formula, system, method, average effective coordination number of Ba, average bond length of Ba [Å], average effective coordination number of Hf, average bond length of Hf [Å], average effective coordination number of O, average bond length of O [Å]
"Ba-doped m-HfO2 (P21/c), 3.12 cat% Ba, with 1.56% compensating O vacancies", "polar-phase (111) in-plane lattice, ε∥ = +1%, this phase in its lowest-energy epitaxial orientation, single quasirandom Hf31BaO63 supercell", r2SCAN+rVV10, 6.4, 2.573, 6.6, 2.116, 3.3, 2.114